Simulation summary

melt-quenched amorphous B0.2C0.27N0.18H0.35 (ρ = 2.820 g/cm³) by r2SCAN+rVV10 (remark: a learned potential made the glass; the glass is under strong stress) => harmonic heat capacity (500 K) 1.50 J/(g K), harmonic heat capacity (600 K) 1.75 J/(g K)
amorphous Si85Sr15 oxynitride with 52% N by r2SCAN+rVV10 (remark: a learned potential made the glass; this method failed its lab check; its conductivities tend to be low) => Allen-Feldman thermal conductivity (100 K) 0.375 W/(m K), Allen-Feldman thermal conductivity (150 K) 0.565 W/(m K), Allen-Feldman thermal conductivity (200 K) 0.707 W/(m K), Allen-Feldman thermal conductivity (250 K) 0.815 W/(m K), Allen-Feldman thermal conductivity (400 K) 1.01 W/(m K), Allen-Feldman thermal conductivity (500 K) 1.08 W/(m K)